At the r²SCAN level, Sr2Ga3Si (space group No. 187) shows a mean interband ε2 from 800 to 2500 nm of 15.
At the r²SCAN level, LaRu2Sb2 (space group I4/mmm) shows a mean interband ε2 from 800 to 2500 nm of 19.
At the r²SCAN level, ScZr5Zn4 (space group No. 123) shows a mean interband ε2 from 800 to 2500 nm of 36.
According to r²SCAN, La2RuPt3Si4 (space group No. 115) has a mean interband ε2 from 800 to 2500 nm of 28.
According to r²SCAN, HfNb2As (space group No. 63) has a mean interband ε2 from 800 to 2500 nm of 31.
According to r²SCAN, ordered Ba0.5Sr0.5Al (space group No. 38) has a mean interband ε2 from 800 to 2500 nm of 18.
At the r²SCAN level, Ca2IrCuGa (space group No. 44) shows a mean interband ε2 from 800 to 2500 nm of 27.
According to r²SCAN, CuAu12Al6 (space group No. 148) has a mean interband ε2 from 800 to 2500 nm of 63.
According to r²SCAN, Ta3Mn2 (space group P4/mmm) has a mean interband ε2 from 800 to 2500 nm of 27.
At the r²SCAN level, MoMnCo2 (space group P4/mmm) shows a mean interband ε2 from 800 to 2500 nm of 31.
According to r²SCAN, ScAg2 (space group No. 139) has a mean interband ε2 from 800 to 2500 nm of 15.
At the r²SCAN+rVV10 level, NbPt2Se3 (space group No. 11) shows a mean interband ε2 from 800 to 2500 nm of 15.
At the r²SCAN level, Zr2TiPdN (space group No. 123) shows a mean interband ε2 from 800 to 2500 nm of 26.
According to r²SCAN, Mn3FeN4 (space group I-42m) has a mean interband ε2 from 800 to 2500 nm of 28.
At the r²SCAN level, SrIn2Ga2 (space group I4/mmm) shows a mean interband ε2 from 800 to 2500 nm of 26.
At the r²SCAN level, NbMo14Cr (space group No. 123) shows a mean interband ε2 from 800 to 2500 nm of 23.
At the r²SCAN level, ZrNbSnC (space group No. 164) shows a mean interband ε2 from 800 to 2500 nm of 33.
According to r²SCAN, MnNi3 (space group No. 59) has a mean interband ε2 from 800 to 2500 nm of 35.
According to r²SCAN, TiPt6Zn (space group P4/mmm) has a mean interband ε2 from 800 to 2500 nm of 38.
According to r²SCAN, CuPd2S4 (space group No. 65) has a mean interband ε2 from 800 to 2500 nm of 17.
According to r²SCAN, scandium monogermanide (space group No. 63) has a mean interband ε2 from 800 to 2500 nm of 20.
At the r²SCAN level, ErCuP2 (space group No. 62) shows a mean interband ε2 from 800 to 2500 nm of 12.
At the r²SCAN level, HoPdSn (space group Pnma) shows a mean interband ε2 from 800 to 2500 nm of 19.
According to r²SCAN, Sc2Pt9Ge (space group No. 123) has a mean interband ε2 from 800 to 2500 nm of 31.